Ag2 Cu2 S4 Ti1 (I-42m)
functional: r2SCAN
lowest optical phonon frequency at Γ (imaginary shown as negative): 46.61 cm^-1

Hf2ZrTiSi4 (Pm)
functional: SevenNet-0 (machine-learned potential)
lowest optical phonon frequency at Γ (imaginary shown as negative): 88.81 cm^-1

Cu1 Sc1 Ti1 (Cmmm)
functional: PET-OMat-S (machine-learned potential)
lowest optical phonon frequency at Γ (imaginary shown as negative): 77.05 cm^-1

O4 Te1 Tl2 (I4/mmm)
functional: r2SCAN
lowest optical phonon frequency at Γ (imaginary shown as negative): 30.79 cm^-1

Mg1 Nb2 Pt9 (P4/mmm)
functional: PBEsol
lowest optical phonon frequency at Γ (imaginary shown as negative): 64.47 cm^-1

Ba3 Se4 Zn1 (R-3c)
functional: PBEsol
lowest optical phonon frequency at Γ (imaginary shown as negative): 53.24 cm^-1

C5H3ClN2O2 (P1), at 8 GPa
functional: r2SCAN+D3(BJ)
lowest optical phonon frequency at Γ (imaginary shown as negative): 93.22 cm^-1

Sc2Ta2BC2 (P1)
functional: SevenNet-0 (machine-learned potential)
lowest optical phonon frequency at Γ (imaginary shown as negative): 98.05 cm^-1